First-principles data

compound & case & theory & remark & Bader charge on Si in the ground state [e] & Bader charge on Si in the core-hole state, including the charge of the hole [e] \\
\hline
non-crystalline SiO$_{2}$ carrying 4.1 OH per nm² of surface & surface Si atom (bonded to 4 O, and to N of the adsorbate; 1.5 Å below the adsorbate-free surface's top heavy atom) beside intact adsorbed Al(NMe2)3, adsorbate coverage of 0.69 per nm² & r²SCAN on r²SCAN+rVV10 geometries & one small patch, and a learned potential made the glass; the surface is metastable, as it has a lower form; at best metastable, as a reacted form is lower & 3.20 & 3.26 \\
H/Si(111) (1 ML, one H on each top Si) & surface Si atom (bonded to H and 2 Si, and to O of the adsorbate; 0.2 Å above the adsorbate-free surface's top heavy atom) beside reacted N2O (split into N2 (with no bond to the surface) and O (on Si)), adsorbate coverage of 0.87 per nm² & r²SCAN on r²SCAN+rVV10 geometries & other products may be lower & 1.60 & 0.44 \\